| compound | system | functional | remark | result |
|---|---|---|---|---|
| a free-standing (100) film of 8 cation layers cut from rock salt (Fm-3m) ZnO | 2×2 cell, with 2 HF taken up on each face per 36 Å² cell | r2SCAN+rVV10 | not checked against measurements; sensitive to the arrangement of H | absolute vacuum-level difference between the two surfaces 0.01 eV; Δ(E_vac − E_VBM) relative to the bare film (bulk VBM, mean of the two faces) -1.01 eV |
| free-standing (110) slab of monoclinic (P21/c) Hf₀.₅Zr₀.₅O₂ with 8 cation layers | Hf planes alternating with Zr planes, HF coverage: 3 per 38 Å² cell on each face | r2SCAN+rVV10 | not checked against measurements; sensitive to the arrangement of H | absolute vacuum-level difference between the two surfaces 0.12 eV; Δ(E_vac − E_VBM) relative to the bare film (bulk VBM, mean of the two faces) 1.89 eV |
| antipolar Pbca ZrO₂ (201) slab in vacuum (8 cation layers) | reference cell for hkl: 10.1 × 5.3 × 5.1 Å, adsorbate loading per face: 6 H₂O per 75 Å² | PBEsol on r2SCAN+rVV10 geometries | not checked against measurements; some molecules are loosely bound and turn easily; sensitive to the arrangement of H | absolute vacuum-level difference between the two surfaces 0.00 eV |
| free-standing HfO₂ slab (parent phase: non-polar orthorhombic Pbcn, orientation: (010), cation layers: 6) | reference cell for hkl: 4.9 × 5.7 × 5.2 Å, adsorbate loading per face: 2 H₂O per 25 Å² | PBEsol on r2SCAN+rVV10 geometries | not checked against measurements; it may have no barrier to the lower form; sensitive to the arrangement of H; only metastable | absolute vacuum-level difference between the two surfaces 0.03 eV |